monoclinic (P21/c) ZrO<sub>2</sub> with La on 12.5% and Ge on 6.25% of cation sites and compensating vacancies on 3.12% of O sites, unstressed, disorder represented by a single Zr<sub>26</sub>La<sub>4</sub>Ge<sub>2</sub>O<sub>62</sub> quasirandom cell by r²SCAN+rVV10 => O effective coordination number 3.1, mean bond length around O 2.125 angstrom
YPtIn (P-62m), r2SCAN structure by DFT (PBEsol) => ballistic conductance per unit area across the (0001) plane 0.615 ×10¹⁵ S/m², ballistic conductance per unit area across the (10-10) plane 0.365 ×10¹⁵ S/m², ballistic conductance per unit area across the (11-20) plane 0.369 ×10¹⁵ S/m², ballistic conductance per unit area across the (10-11) plane 0.603 ×10¹⁵ S/m²
baddeleyite (zirconium oxide), F at an interstitial site, total magnetic moment 1 μB for q = 0 and 0 μB for q = -1, metastable configuration at q = -1 by HISS + one-dimensional multiphonon theory with HSE06 coupling (remark: the host also self-traps holes; from an extrapolated curve; near or past the s-wave limit, so it only shows fast capture; such values missed their lab check badly, and real capture can be far faster) => hole-capture cross section of the -1 charge state at 300 K, direct multiphonon process 3.8e-15 cm²
H-passivated Ge(100)-(2×1), each dimer atom bonded to one H, reaction Ge-H* + MoO2Cl2 → Ge-MoO2Cl* + HCl (ligand exchange on a hydrogen-ended surface), 1.28 nm² surface cell by r²SCAN+rVV10 => zero-point energy correction to the activation energy from the adsorbed state -0.09 eV, ZPE correction to the apparent activation barrier, measured from the separated reactants -0.07 eV, zero-point vibrational energy (ZPVE) correction to the adsorption energy of the reactant before it reacts 0.02 eV, zero-point correction to ΔE<sub>rxn</sub>, from the separated reactants to the separated products -0.04 eV